First-principles data

Within HSE06, Cd$_3$HgS$_2$Te$_2$ (space group R3m) is found to have an average volume per atom of 30.2 A^3/atom.